formula; symmetry; case; functional; remark; result
solid Zn(C8H14NO)2 (C8H14NO has SMILES CC([O-])=CC(C)=NC(C)C); -; molecular crystal, space group Iba2, 4 formula units per primitive cell; rev-vdW-DF2; "this method missed its lab check on differences between like compounds; melting and decomposition are ignored; this method overstates metal-organics' vapor pressures, on average over tenfold; this functional's sublimation energies depend on the pseudopotentials"; "log10 of the 25 °C saturation vapor pressure in Pa -5.5; log10 of the 125 °C saturation vapor pressure in Pa 0.4; log10 of the 175 °C saturation vapor pressure in Pa 2.3; log10 of the 225 °C saturation vapor pressure in Pa 3.9; sublimation point at 1 Torr 442 K"
cubic SrTiO3 (Pm-3m) with Nb on 12.5% of the Ti sites (2.1×10²¹ cm⁻³); -; periodic array of neutral dopants, at the undoped r2SCAN lattice, no spin-orbit coupling; DFT-r2SCAN; "not checked against measurements; forms that distort the whole host were lower"; number of conduction-band electrons per donor 1
otherwise unpassivated InN(112̄0) surface; -; reaction CH3* + H* → CH4(g) (recombinative desorption) at two bonded surface atoms (In-CH3 and N-H), 1.40 nm² surface cell; r2SCAN+rVV10; "the saddle covers only a later part of the step; the surface rearranged as it relaxed"; "Bader charge on the reacting N atom in the transition state -1.45 e; Bader charge on the reacting In atom in the transition state 1.41 e; Bader charge on the reacting H atom in the transition state 0.38 e; Bader charge on the reacting C atom in the transition state -0.41 e"
unsupported 6-cation-layer ZrO₂ (100) slab cleaved from the antipolar Pbca phase; -; 2 oxygen per 27 Å² of each face exchanged for 2 fluorine apiece, indices for lattice parameters 10.1, 5.3 and 5.1 Å; PBEsol on r2SCAN+rVV10 geometries; "not checked against measurements; the bare film is only metastable"; ΔE per O → 2 F exchange vs. the bare slab (HF in, H₂O out, negative if favorable) -2.229 eV
cubic gallium monophosphide; -; platinum incorporated on the gallium sublattice, charge -2, spin 1/2, about Cs symmetry, nucleus: P with 4 Ga at 2.35 to 2.38 Å, 5.87 Å from the atom with the most spin, mean of 4 alike; r2SCAN on HSE06 geometries; the isotropic part lacks core polarization; "³¹P isotropic hyperfine interaction a_iso 57.0 MHz; b(³¹P) (A∥ = a + 2b) 8.23 MHz"
Ir(111) (clean); -; band of the antisymmetric C-H stretch of CH3 bonded to C (4 modes per cell) at the reacting site after the step ZnEt* → Zn* + Et* (earlier: ZnEt2 dissociates at its bond to Et), cell area 1.0 nm²; DFT-PBEsol; "such values missed their lab check in r2SCAN+rVV10; the product may have lower forms"; harmonic vibrational frequency (intensity-weighted average) 2951 cm⁻¹
6-atom Fe cluster on the Cu(100) surface; -; most stable isomer lying flat on the surface; r2SCAN+rVV10; -; "minimum Fe-Fe interatomic distance in the cluster 2.32 Å; shortest distance to a surface Cu atom 2.39 Å; sum of the Bader charges of the cluster atoms 1.10 e; net spin magnetisation of the cluster by Hirshfeld partitioning 19.2 Bohr magnetons; E_adh (vs. isolated cluster at its as-adsorbed geometry, positive if bound) 12.58 eV"
H₃O⁺-assisted hydrolysis of In(OH)₂(H₂O)–OIn(OH)₂(H₂O) (a cluster mimicking In₂O₃) at the In–O bond in water; -; hydrolysis reaction, 3 additional explicit waters, etchant concentration 1 mol/L; ωB97M-V/SMD//B3LYP-D4; "this method missed its lab check; includes the metal's uptake of water; the metal may hold too few waters; forms with a further bridge, which can be much lower, were left out"; "ΔG of the reactant complex vs. separated reactants (25 °C) -96.7 kJ mol⁻¹; Gibbs free energy of activation for In–O bond cleavage at 25 °C relative to the separated reactants -52.9 kJ mol⁻¹; relative free energy of the product complex (PC) at 25 °C, with the sum of the isolated reactants set to zero -69.4 kJ mol⁻¹"
C dangling bond (backed by three Si, a C adatom over a second-layer C) near the interface of SiO2 on the polar faces of 4H-SiC (model 2); -; 0.5 Å into the amorphous SiO2 from interface 1, the Si face, (0001), of 4H-SiC against SiO2, total charge 0, reaction: C• + H2 → C-H + H; DFT-HSE06; "one path at one site in one model; this method missed its lab check"; asymptotic reaction energy (separated reactants to separated products) -0.15 eV
niobium disilicide; P6₂22; vacancy-assisted nickel migration, Si-site substitutional–vacancy pair, vacancy also on the Si site; RPBE on r2SCAN geometries; the same calculation in r2SCAN missed its lab check; diffusion activation energy at constant vacancy concentration 0.72 eV
unmodified rhenium (0001); -; ordered monolayer of the phosphonic acid C12H27O3P (R-PO(OH)2 → RPO3H* + ½ H2, R = dodecyl), surface density 3.81 molecules per nm², 1 in each cell; rev-vdW-DF2; "this kind of calculation missed its lab check; such changes were mostly too negative"; Φ_coated − Φ_uncoated -2.40 eV
Mo(110)/wz-Al₀.₆₇Sc₀.₃₃N(0001)/Mo(110) heterostructure under short-circuit conditions; -; 8 cation planes thick, ordered alloy with zigzag chains of the rarer cation, bcc Mo strained to fit the film, single domain, with Y in place of all the outermost cations at its top interface; TASK on r2SCAN+rVV10 geometries; "not checked against measurements; an interface reacted; carriers spilled into the film in r2SCAN+rVV10, so barriers and fields reflect a pinned band edge, not the interface; such voltages were far off in lab checks, mostly with the wrong sign"; (φ_n^top − φ_n^bottom)/e at zero displacement field -0.68 V
H-covered Si(110) with one adatom bound to each topmost Si; -; etch step Cl2(g) → Cl (on the site's neighbour Si) + Cl (on the site's own Si), with the surface's Si-Si parted (the first reaction of Cl2 near the Si-Si back bond of (*Si)(*SiH)2SiH), 1.25 nm² surface cell; HSE06-D3(BJ)//r2SCAN+rVV10 with a CCSD(T) cluster correction; "r2SCAN+rVV10 missed its lab check on barriers; another bond may react more easily"; "activation barrier relative to the adsorbed reactants 1.06 eV; saddle-point energy relative to the separated-reactant asymptote 0.92 eV; ΔE‡_rev 3.51 eV; effective barrier (largest energy rise from an earlier to a later state along the pathway) 1.06 eV"
tetragonal SrTiO₃(001) (SrO termination), hydroxylated: 3.3 nm⁻² OH bridging two Sr, 3.3 nm⁻² lattice OH; -; etch step *Ti + *OH + HF(g) + NH3(g) → *Ti-F + H2O(g) + NH3(g) (HF turning OH into H2O, with NH3 as the proton's relay, with its F going to Ti), 1.21 nm² surface cell; rev-vdW-DF2//r2SCAN+rVV10; "not checked against measurements; a higher saddle may lie on the way; the saddle covers only a later part of the step; the saddle covers only part of the step; the surface is metastable, as it has a lower form"; reverse barrier height referenced to the adsorbed products 0.08 eV
wurtzite GaN with Fe on 8.33% of the cation sites; -; stress-free, one quasi-random Ga44Fe4N48 cell, lowest unconstrained path found for polarization reversal in 48 formula units; DFT-r2SCAN; not checked against measurements; ferroelectric switching barrier 114.1 meV per formula unit
amorphous oxide with a metal composition of In:Ga:Zn = 2:3:1; -; "O atom (bonded to 1 In and 2 Ga; 3.93 Å from the defect) at an O vacancy with one H 6.0 Å away (charge -1; as H on metal; the missing O was bonded to 1 In and 2 Ga; the metals nearest to the vacant site are In at 2.0 Å, Zn at 2.3 Å, Ga at 2.5 Å, Ga at 3.0 Å and In at 3.1 Å)"; DFT-r2SCAN; "not checked against measurements; a learned potential made the glass; it may ionize in a larger cell; metals trap two of the electrons, and in HSE06 such forms are almost never as stable as charge +1; without the cell's charged background, about 0.2 eV higher per unit of positive charge; with the core hole its sign may differ"; "initial-state O 1s core-level binding energy shift relative to the O average in the defect-free film -0.01 eV; initial-state ΔBE(O 1s) vs. the same atom without the defect 0.27 eV"
the reaction cyclo[C(CH2O)CHCHCHCH]* → cyclo[C(CHO)CHCHCHCH]* + H* on Pt(111); -; -; r2SCAN+rVV10//rev-vdW-DF2; not checked against measurements; energy of reaction with all species adsorbed separately -0.60 eV
diffusion of the pair of substitutional Si and a vacancy on Rh sites along the Σ5 (310)[001] symmetric tilt grain boundary in CsCl-type RhAl; -; -; RPBE; "not checked against measurements; a path might leave an antisite behind"; "diffusion barrier along [13̄0] 4.28 eV; lowest-direction migration energy relative to bulk -1.67 eV; migration barrier in the easiest direction minus the bulk's, plus the segregation energy -4.00 eV"
wurtzite aluminium nitride; -; lithium incorporated on the aluminum sublattice adjacent to oxygen incorporated on the nitrogen sublattice, charge +1, spin 1, about Cs symmetry, nucleus: Al with 4 N at 1.87 to 1.89 Å, 1.89 Å from the atom with the most spin, mean of 2 alike, the higher in isotropic coupling's size of 2 such; DFT-HSE06; the isotropic part lacks core polarization; "²⁷Al principal hyperfine constant A_ii (smallest in magnitude) -12.5 MHz; aluminum-27 A-tensor principal value ranked second by magnitude -13.7 MHz; principal ²⁷Al hyperfine coupling of largest magnitude -14.0 MHz"
alpha-cristobalite SiO₂ (101) surface carrying 4.9 × 10¹⁴ single silanols/cm²; -; "gain peak (mostly the O-H stretch of hydrogen-bonded OH bonded to Si; the lower in wavenumber of 2 such) in the infrared difference spectrum (after less before, reacting groups only, field normal to the surface, 20 cm-1 line width) of the step O-H* + RuCpEt(CO)2 → O-Ru(C5H5)(CO)2* + C2H6, cell area 1.6 nm²"; r2SCAN+rVV10; "not checked against measurements; the product may have lower forms"; per-cell gain in infrared absorption intensity, given as that of one equally tall line 23 km/mol
reaction HfCl₄* + SiI₃* → HfCl₃* + SiClI₃* on Si-terminated HfSi(210) (axes b < c < a); -; -; harmonic transition-state theory on RPBE//rev-vdW-DF2; "an adsorbate has partly split; a pose with a barely broken bond is lower; close to its periodic image, so may depend on the cell's size; the barrier may be too low, as DFT didn't follow the whole path; a much lower path may exist"; log10 of the site-normalized backward rate constant in s⁻¹ at unit coverages, 300 °C 2.3
amorphous In-Ga mixed oxide with a molar In-to-Ga ratio of 3:1; -; "In atom (bonded to 5 O; to 6 O without the defect; 2.92 Å from the defect) at two interstitial H from a split H2 (charge 0; as one H on metal and a hydroxyl; the metals nearest to either H are In at 1.9 Å, In at 2.4 Å, Ga at 2.4 Å, In at 2.5 Å and In at 2.9 Å)"; DFT-r2SCAN; "such values missed their lab check, which had only other elements; a learned potential made the glass"; "QCC C_Q for In-115 229 MHz; asymmetry parameter of the nuclear quadrupole interaction 0.68"
aqueous [MoO₂(C₂HO₄)₂(C₂O₄)]²⁻ ion; -; "distorted octahedral, singlet, ligand bound by 4 carboxyl O, protonated at carboxyl O ×2; ligand, in any protonation state: oxalate"; B3LYP-D4/C-PCM with no outer waters; -; max. harmonic vib. freq. 3584 cm⁻¹
the reactant complex of the gas-phase oxidative addition Ru(Me-amd)2(CO) + SiH2Cl2 → Ru(Me-amd)2(SiH2Cl)Cl(CO); -; "singlet; Me-amd: N,N'-dimethylacetamidinate"; PW6B95-D3(BJ)//ωB97X-D3(BJ); not checked against measurements; enthalpy relative to the separated reactants at 298 K -129.9 kJ mol⁻¹
wurtzite ZnO with 25% Ca on the cation sublattice; -; (0001) film, biaxial strain ε = +3%, one quasi-random cation arrangement in a Zn₃₆Ca₁₂O₄₈ cell; DFT-PBEsol; not checked against measurements; c-axis longitudinal speed of sound under open-circuit conditions 5.61 km/s
amorphous InGaZnO₄ generated with a cooling rate of 3 K/ps; -; "O atom (neighbours Ga at 1.84 Å (which has 4 O), Ga at 1.85 Å (4 O), Zn at 2.06 Å (5 O); H at 2.27 Å; 2.27 Å from the defect) at an O vacancy with one H 2.9 Å away (charge -1; as H on metal; the missing O was bonded to 3 In; the metals nearest to the vacant site are In at 1.9 Å, In at 1.9 Å, In at 2.0 Å, Zn at 2.9 Å and Ga at 3.5 Å)"; DFT-r2SCAN; "such values missed their lab check; a learned potential made the glass; metals trap two of the electrons, and in HSE06 such forms are almost never as stable as charge +1; includes a lasting rearrangement of the glass"; "¹⁷O quadrupolar coupling constant C_Q -3.64 MHz; asymmetry parameter of the nuclear quadrupole interaction 0.75"
amorphous Ga-Zn mixed oxide with a molar Ga-to-Zn ratio of 2:1; -; "Ga atom (with a share of the trapped electrons; neighbours O at 1.90, 1.90 and 1.92 Å; nearest metal Ga at 2.46 Å; 3.9 Å from the defect) at an O vacancy holding one H (charge -1; as H on metal; the missing O was bonded to 2 Ga and 1 Zn; nearest metals Ga at 1.6 Å, Zn at 1.8 Å, Ga at 3.1 Å, Zn at 3.4 Å and Ga at 3.5 Å)"; HSE06 on r2SCAN geometries; "such values missed their lab check; a learned potential made the glass; metals trap two of the electrons"; "NQCC C_Q for Ga-71 19.2 MHz; asymmetry parameter of the nuclear quadrupole interaction 0.80"
aqueous dissociation ([Cu(C₃H₄N₂)₂(H₂O)₄]^2+ = [Cu(C₃H₄N₂)₂(OH)(H₂O)₂]^+ + H₂O + H^+); -; ligand, in any protonation state: pyrazole; ωB97M-V/C-PCM//B3LYP-D4 with no outer waters and a literature proton hydration energy; the same calculation in ωB97M-V/SMD missed its lab check; dissociation constant (pKa, 25 °C) 3.5
the aqueous cleavage of the Si-N bond of Si(OH)2F-NHSiH3 (a cluster model of silicon nitride) by water (helped by NH3); -; 3 further explicit waters, etchant at 1 mol/L, associative path; r2SCAN-D4/SMD//B3LYP-D4; this method missed its lab check; relative free energy of the product complex (PC) at 25 °C, with the sum of the isolated reactants set to zero -34.0 kJ mol⁻¹
MgAl2O4 spinel; Fd-3m; Ti on Al's site; DFT-HSE06; this method missed its lab check; "upper limit of the stable charge-state range 1 e; lowest thermodynamically stable charge state -1 e"
amorphous oxide with a metal composition of In:Ga:Zn = 3:1:1; -; "Zn atom (bonded to 3 O; to 4 O without the defect; 2.48 Å from the defect) at an O vacancy holding two H (charge +2; as one H on metal and a hydroxyl; the missing O was bonded to 3 In and 1 Zn; nearest metals In at 2.1 Å, In at 2.2 Å, Zn at 2.7 Å, In at 2.7 Å and Zn at 2.9 Å)"; DFT-r2SCAN; "such values missed their lab check; a learned potential made the glass"; "C_Q(⁶⁷Zn) 45.8 MHz; asymmetry parameter of the nuclear quadrupole interaction 0.40"
rutile (titanium(IV) oxide); -; palladium incorporated on the titanium sublattice, N↑ − N↓ equivalent to 2 μB at q = +2 and 1 μB at q = +1; DFT-HSE06; "the same atoms are lower as another defect; depends on the cell's size; the host itself traps this carrier about as well"; "charge-state transition level (2+/+) referenced to the VBM 0.35 eV; charge-state transition level (2+/+) under the CBM 3.07 eV"